DFT results

formula, symmetry, method, remark, energy of formation [eV/atom]
Pb3Sn2S4Se, "I4mm, No. 107", DFT (LDA), doubtful: it includes the strain energy of another functional's geometry, -0.53
Ga3Al2P5, C2, hybrid DFT (HSE06), -, -0.60
CaTaNO2, "I4/mcm, No. 140", SOGGA, doubtful: it includes the strain energy of another functional's geometry, -2.42
Pb2SnMgTeS3, "P-1, No. 2", PET-OMAD-S (machine-learned potential), -, -0.61
ordered NiGe0.5Si0.5, "Pmc2_1, No. 26", DFT (LDA), doubtful: it includes the strain energy of another functional's geometry, -0.43
InGa3N2As2, "R3m, No. 160", DFT (PBEsol), -, 0.03
AuAg5, "P-62m, No. 189", DFT (r2SCAN), -, -0.03
V2MnSi6, "C222, No. 21", DFT (r2SCAN), doubtful: it includes the strain energy of another functional's geometry, -0.36
PbFe2HfO6, "Pmn2_1, No. 31", r2SCAN+rVV10, not the ground state, -2.13
MnFeNi6, P4/mmm, MS1, doubtful: it includes the strain energy of another functional's geometry, -0.17
Ti4N, "Cmmm, No. 65", r2SCAN+rVV10+SOC, -, -0.88
TaNbNi, "Fddd, No. 70", MACE-MPA-0 (machine-learned potential), -, -0.19